Computed values

[DFT-PBEsol] Al2CdTe4 (space group P-42m), Ge incorporated on the Al sublattice, 1 in 8 (remark: doubtful): total magnetic moment per cell = 0.499 μB, maximum atom-resolved spin moment = 0.063 μB
[optPBE-vdW] K2YSbS4 (space group P2/m), neutral Sb-on-S antisite (next to 2 Sb and 1 Y), 32-atom cell: total magnetic moment per cell = 0.987 μB, maximum atom-resolved spin moment = 0.116 μB